Benchmark for Pb8Cd(BO3)6 (R-3)

Density. Experiment gives 7.159 g/cm³ (X-ray density). Calculations give 6.92 g/cm³ with DFT-r2SCAN.